DFT results

Ba2Ca6Rh (#225) by r²SCAN (remark: metallic, and in good metals electrons carry most of the heat) → bulk over shear modulus 1.93, longitudinal sound speed 3.07 km/s, transverse sound speed 1.70 km/s, mean sound speed 1.89 km/s, Debye temperature 161 K, minimum lattice thermal conductivity 0.29 W/(m K)